With RPBE//r²SCAN+rVV10, we obtain for the reaction 1/2 H2(g) → H(surface) on initially bare amorphous-phase InGaZnO₄ after a surface uptake of 12.0 × 10¹⁴ H atoms/cm² (1.16 nm² supercell) (remark: not checked against measurements; a rebuilt layer, which a real surface needn't reach; one patch of a glass that a learned potential made) a mean energy change of the reaction on going from zero to this coverage of -0.29 eV and a ΔEr averaged over the coverage interval starting at 6.9 nm⁻² and ending at this coverage of -0.13 eV.
With r2SCAN, we obtain for C trapped at a vacancy of Si in Ni₃Si in Pm3̄m, no. 221 (C in 4-fold Ni coordination) a nearest C–Ni separation of 1.85 angstrom and a C offset from the closest perfect-lattice Si position (a vacancy) of 1.05 angstrom.
Calculations on Re adatom on a free-standing 1H-MoS₂ monolayer with a V_S2 column vacancy (top and bottom S of the same column missing) with rev-vdW-DF2 on r²SCAN+rVV10 geometries (remark: the same calculation in r2SCAN+rVV10 missed its lab check) yield an energy at the global minimum site vs. adatom on the pristine sheet of -2.80 eV and an energy of the penetration transition state referenced to the adatom on the pristine sheet of -0.58 eV.
With optB88-vdW//rev-vdW-DF2, we obtain for the reaction CH3O* → HCHO* + H* on Al/Sc-terminated Al3Sc(111) (remark: not checked against measurements) a reaction energy for separately adsorbed reactants and products of 0.29 eV.
Calculations on a Si dangling bond (backed by three Si, a model of the Pb1 centre) near the interface of SiO2 on Si(001) under 1.5% biaxial compression (at a depth of 1.0 Å in the Si from interface 1) with HISS (remark: one site in one model; the same calculation in HSE06 failed its lab check) yield a U_eff (q = 0) of 1.17 eV.
Calculations on the second transition state in the aqueous cleavage of the Si-N bond of Si(OH)3-N(SiH3)2 (a cluster model of silicon nitride) by F⁻ with NH4⁺ (3 further explicit waters, etchant at 1 mol/L, its parts already together, associative path; at this point: H transfer) with ωB97M-V/SMD//B3LYP-D4 yield a Si-N WBO (bond to leaving group) of 0.46, an IAO partial charge of the central Si of 1.87 e and a q_IAO(leaving N) of -1.21 e.
With one-shot HSE06 on r²SCAN+rVV10 orbitals and geometries, we obtain for a free-standing (1̄11) slab of monoclinic (P21/c) Hf₀.₅Zr₀.₅O₂ with 5 cation layers (interleaved Hf and Zr planes, both faces modified with 4 NH-for-O replacement(s) each per 44 Å² cell) (remark: not checked against measurements; sensitive to the arrangement of H; the k-mesh can miss a band edge) a bulk-referenced EA on the higher-vacuum-level side of the slab of 0.70 eV and a bulk-based EA of the surface with the lower E_vac of 0.27 eV.
Calculations on C in place of one Si atom in the top plane of the Si-terminated CoSi2(111) surface with r²SCAN+rVV10 on rescaled rev-vdW-DF2 geometries (remark: the same calculation in rev-vdW-DF2 missed its lab check on pure metals; the thin clean slab is slightly more stable with its upper planes slid; reference state: a whole plane shifted sideways, so it may depend on the slab's size) yield an energy change on moving the impurity to this site from an equivalent site 6.1 Å below the surface of -0.63 eV.